Simulation summary

DFT (r2SCAN) predicts that Na2ScInI6 (space group R3) has a V/N of 40 Å^3/atom.

vdW-DF3-opt1 gives BInPSb (space group #160) (-1.5% uniaxial strain along [0001]) a V/N of 22 Å^3/atom.